Simulation summary

hexagonal diamond Sn (P63/mmc) was studied in PBEsol+D3(BJ)+SOC, where its density of states within about 0.2 eV of the Fermi energy equals 0.072 states/eV per atom.

Within r2SCAN+rVV10, WRuCoPt (Pmmm) (on the lattice of WRuCoNi) is found to have a density of states within about 0.2 eV of the Fermi energy of 0.464 states/eV per atom, a Fermi velocity averaged over the Fermi surface of 4.408 10⁵ m/s, a spin polarization near the Fermi level of 6.95 % and a largest single-site spin moment (m$_{max}$) of 1.021 μB.

Within HSE06, B2 AlPd (No. 221) is found to have a density of states within about 0.2 eV of the Fermi energy of 0.258 states/eV per atom and a Fermi velocity averaged over the Fermi surface of 12.04 10⁵ m/s.

Within LDA, PtLaC$_{2}$ (No. 38) is found to have a density of states within about 0.2 eV of the Fermi energy of 0.395 states/eV per atom and a Fermi velocity averaged over the Fermi surface of 3.366 10⁵ m/s.

Al$_{2}$PtRh (No. 65) was studied in r2SCAN, where its density of states within about 0.2 eV of the Fermi energy equals 0.289 states/eV per atom, its Fermi velocity averaged over the Fermi surface equals 7.973 10⁵ m/s, its polarization-averaged intraband plasma energy equals 6.555 eV and its directionally averaged resistivity–mean free path product equals 11.13 10⁻¹⁶ Ω m².

Within HSE06, ZnLa2N2 (I4/mmm) (on the lattice of MgLa2N2) is found to have a density of states within about 0.2 eV of the Fermi energy of 0.223 states/eV per atom.

AlLa$_{2}$Si$_{2}$ (No. 71) (on the lattice of La2InSi2) was studied in r2SCAN+rVV10, where its density of states within about 0.2 eV of the Fermi energy equals 0.667 states/eV per atom.

MoTi$_{2}$ (No. 69) was studied in HSE06, where its density of states within about 0.2 eV of the Fermi energy equals 1.041 states/eV per atom and its Fermi velocity averaged over the Fermi surface equals 3.091 10⁵ m/s.

CoSr$_{2}$O$_{2}$Cl$_{2}$ (No. 139) was studied in optB86b-vdW, where its density of states within about 0.2 eV of the Fermi energy equals 0.461 states/eV per atom, its spin polarization near the Fermi level equals -80.11 % and its largest single-site spin moment (m$_{max}$) equals 1.994 μB.

NiPt$_{2}$CoSi$_{2}$ (No. 160) was studied in r2SCAN+rVV10, where its density of states within about 0.2 eV of the Fermi energy equals 0.319 states/eV per atom.

Zn3Si5 (R-3m) (on the lattice of Zn3Ga5) was studied in r2SCAN, where its density of states within about 0.2 eV of the Fermi energy equals 0.403 states/eV per atom.

Within r2SCAN, ZnIr$_{2}$V (No. 123) (at 4 GPa) is found to have a density of states within about 0.2 eV of the Fermi energy of 0.712 states/eV per atom and a Fermi velocity averaged over the Fermi surface of 5.128 10⁵ m/s.

Within HSE06, Mo$_{2}$V$_{3}$ (No. 166) (-2.25% uniaxial strain along [0001], other dimensions held) is found to have a density of states within about 0.2 eV of the Fermi energy of 0.578 states/eV per atom, a ΔE vs. the undeformed cell of 6.987 meV atom⁻¹ and an axial stress under uniaxial loading (tensile positive) of -7.161 GPa.

Within HSE06, Ni3In2Ge (P6/mmm) is found to have a density of states within about 0.2 eV of the Fermi energy of 0.383 states/eV per atom.

CuZnIrTi (No. 216) was studied in rMS-RPBEl, where its density of states within about 0.2 eV of the Fermi energy equals 0.825 states/eV per atom and its Fermi velocity averaged over the Fermi surface equals 3.637 10⁵ m/s.

Pt$_{3}$Fe$_{3}$Sb$_{2}$As (No. 174) (on the lattice of Fe3Ni3Sb2As) was studied in optB88-vdW, where its density of states within about 0.2 eV of the Fermi energy equals 0.659 states/eV per atom, its spin polarization near the Fermi level equals -40.14 % and its largest single-site spin moment (m$_{max}$) equals 2.202 μB.

Pt4Pd3Si (I4/mmm) was studied in TASK, where its density of states within about 0.2 eV of the Fermi energy equals 0.927 states/eV per atom.

CdZnCaBa (No. 216) was studied in vdW-DF-cx, where its density of states within about 0.2 eV of the Fermi energy equals 0.781 states/eV per atom and its Fermi velocity averaged over the Fermi surface equals 4.044 10⁵ m/s.

Within WC, CuPtTiMg (No. 216) (on the lattice of MgTiPtPd) is found to have a density of states within about 0.2 eV of the Fermi energy of 0.837 states/eV per atom and a Fermi velocity averaged over the Fermi surface of 3.065 10⁵ m/s.

Within HSE06, ZnCu$_{2}$Zr (No. 225) is found to have a density of states within about 0.2 eV of the Fermi energy of 0.249 states/eV per atom and a Fermi velocity averaged over the Fermi surface of 6.708 10⁵ m/s.

WTa (No. 227) was studied in LDA (VWN), where its density of states within about 0.2 eV of the Fermi energy equals 0.713 states/eV per atom and its Fermi velocity averaged over the Fermi surface equals 6.776 10⁵ m/s.

Within N12, Ni3Sn-type InNi$_{3}$ (+3% biaxial strain in the (11-20) plane) is found to have a density of states within about 0.2 eV of the Fermi energy of 1.328 states/eV per atom, a spin polarization near the Fermi level of -20.87 %, a largest single-site spin moment (m$_{max}$) of 0.106 μB, a ΔE vs. the undeformed cell of 15.63 meV atom⁻¹ and a mean in-plane normal stress in the tension-positive convention of 6.821 GPa.

Within LDA, CaZn2AlSi (I-4m2) is found to have a density of states within about 0.2 eV of the Fermi energy of 0.184 states/eV per atom.

B19 PtTi (No. 51) (+1.5% uniaxial strain along [001]) was studied in HSE06, where its density of states within about 0.2 eV of the Fermi energy equals 0.677 states/eV per atom, its Fermi velocity averaged over the Fermi surface equals 4.357 10⁵ m/s, its ΔE vs. the undeformed cell equals 2.993 meV atom⁻¹ and its axial stress under uniaxial loading (tensile positive) equals 4.062 GPa.

Within PBEsol, MnTi$_{3}$Mo$_{2}$ (No. 166) (on the lattice of Ta2Ti3Mn) is found to have a density of states within about 0.2 eV of the Fermi energy of 1.052 states/eV per atom.

FeCo$_{2}$MnN (No. 123) was studied in r2SCAN+rVV10, where its density of states within about 0.2 eV of the Fermi energy equals 0.584 states/eV per atom, its spin polarization near the Fermi level equals -59.41 % and its largest single-site spin moment (m$_{max}$) equals 3.207 μB.

Within HISS+SOC, 1T-SiTe2 (P-3m1) is found to have a density of states within about 0.2 eV of the Fermi energy of 0.256 states/eV per atom and a Fermi velocity averaged over the Fermi surface of 4.903 10⁵ m/s.

Within r2SCAN, ZrTiCGe (No. 187) is found to have a density of states within about 0.2 eV of the Fermi energy of 0.372 states/eV per atom.

Sn$_{2}$Si$_{3}$C$_{4}$Ge (No. 156) was studied in PBEsol, where its density of states within about 0.2 eV of the Fermi energy equals 0.110 states/eV per atom, its Voigt–Reuss–Hill shear modulus equals 77.86 GPa, its Hill Young's modulus E$_{H}$ equals 196.2 GPa, its C11 equals 227.2 GPa, its C12 equals 71.15 GPa and its C13 equals 80.21 GPa.

NiCo$_{3}$Rh$_{2}$Ti$_{2}$ (No. 69) (+2.4% uniaxial strain along [001], other dimensions held) was studied in mBEEF, where its density of states within about 0.2 eV of the Fermi energy equals 0.766 states/eV per atom.

Within PBEsol, NiMnTaTi (No. 216) is found to have a density of states within about 0.2 eV of the Fermi energy of 1.086 states/eV per atom, a Fermi velocity averaged over the Fermi surface of 2.884 10⁵ m/s, a Voigt–Reuss–Hill shear modulus of 62.69 GPa, a Hill Young's modulus E$_{H}$ of 171.5 GPa, a C11 of 281.9 GPa and a C12 of 184.1 GPa.

Within vdW-DF, W$_{6}$TaTi (No. 38) is found to have a density of states within about 0.2 eV of the Fermi energy of 0.567 states/eV per atom.